When intermetallic LiIr$_5$Be$_6$ (Immm, orthorhombic) is calculated with DFT-r2SCAN, the NN Ir–Be separation is 2.33 angstrom and the NN Li–Be separation is 2.49 angstrom. When GaGeI$_3$ (Cmcm, orthorhombic) is calculated with r²SCAN+rVV10, the NN Ge–I separation is 2.98 angstrom and the NN Ga–I separation is 3.20 angstrom. When intermetallic MnAu$_8$Zn$_6$ (R-3, rhombohedral) is calculated with DFT-r2SCAN, the NN Au–Zn separation is 2.57 angstrom and the NN Mn–Zn separation is 2.87 angstrom. We ran DFT-r2SCAN on intermetallic Ti$_3$Al$_2$ (R-3m, rhombohedral) and found that its shortest Al–Al distance is 2.68 angstrom and its NN Ti–Al separation is 2.73 angstrom. When PdCu5Ge2 (Pbam) is calculated with DFT-r2SCAN, the shortest Cu–Cu distance is 2.55 angstrom, the NN Cu–Ge separation is 2.58 angstrom and the NN Pd–Ge separation is 2.61 angstrom. When intermetallic La$_2$Cu$_4$InSn$_3$ (P-4m2, tetragonal) is calculated with DFT-r2SCAN, the NN Cu–Sn separation is 2.55 angstrom, the NN Cu–In separation is 2.67 angstrom and the NN La–Sn separation is 3.38 angstrom. When K$_2$Ag$_3$Cl$_8$ (potassium silver chloride) (P4/mmm, tetragonal) is calculated with r²SCAN+rVV10, the NN Ag–Cl separation is 2.43 angstrom and the NN K–Cl separation is 3.37 angstrom. When intermetallic ScAuZn$_3$ (Imm2, orthorhombic) is calculated with DFT-r2SCAN, the shortest Zn–Zn distance is 2.40 angstrom, the NN Au–Zn separation is 2.49 angstrom and the NN Sc–Zn separation is 2.85 angstrom. When PdF2 (Pbca) is calculated with DFT-r2SCAN, the NN Pd–F separation is 1.99 angstrom. We ran DFT-r2SCAN on intermetallic Sc$_2$AgGa$_3$ (Fmmm, orthorhombic) and found that its shortest Ga–Ga distance is 2.50 angstrom, its NN Ag–Ga separation is 2.55 angstrom, its NN Sc–Ga separation is 2.99 angstrom and its NN Sc–Ag separation is 3.00 angstrom. We ran r²SCAN+rVV10 on Cs$_3$KMg$_2$Cl$_8$ (cesium potassium magnesium chloride) (P-3m1, trigonal) and found that its NN Mg–Cl separation is 2.28 angstrom, its NN K–Cl separation is 2.94 angstrom and its NN Cs–Cl separation is 3.28 angstrom. We ran r²SCAN+U on Li$_4$Ni$_3$Fe$_3$Sn$_2$O$_{16}$ (Cm, monoclinic) and found that its NN Li–O separation is 1.78 angstrom, its NN Ni–O separation is 1.86 angstrom, its NN Fe–O separation is 1.87 angstrom and its NN Sn–O separation is 2.02 angstrom.